DFT results

formula & space group & case & method & remark & result \\
\hline
wurtzite GaN & P6$_3$mc & B interstitial, q = +3 & hybrid DFT (HSE06) & from a small supercell, whose images affect the defect strongly & B–N interatomic distance (3 closest N neighbours) 1.50 Å; B–N bond-stretching stiffness for each of the 3 N atoms closest to B 13.1 eV/Å²; B–Ga interatomic distance (3 closest Ga neighbours) 2.25 Å; B–Ga bond-stretching stiffness for each of the 3 Ga atoms closest to B 7.6 eV/Å² \\
β-Si3N4 & P63/m & interstitial B, charge +1 & DFT (r2SCAN) & - & nearest-neighbor B–N distance 1.45 Å; k$_{stretch}$(B–N) for the nearest N 20.1 eV/Å²; boron–nitrogen separation for the 2nd to 3rd closest neighbouring nitrogen atoms 1.55 Å; radial force constant k$_r$ between B and each of the 2nd to 3rd closest neighbouring N atoms 8.3 eV/Å²; nearest-neighbor B–Si distance 2.32 Å; k$_{stretch}$(B–Si) for the nearest Si 6.3 eV/Å² \\